First-principles data

compound  symmetry  case  method  result
N4 Ta1 Ti2 Zr1  R3m, rhombohedral  -  rSCAN  N(E) within ~0.2 eV of EF 0.391 states/eV per atom
Mg1 Mo2 O4  Fd-3m, cubic  at a pressure of 6 GPa  r²SCAN+SOC  cell volume per atom 10.8 Å3/atom
As1 Ga1 Ni1  P4/nmm, tetragonal  -  GGA-PBEsol  product of resistivity and electron mean free path along the c direction 11.21 10⁻¹⁶ Ω m²
ZrHfNiSi3  Amm2  -  GGA-PBEsol  bulk modulus B 135 GPa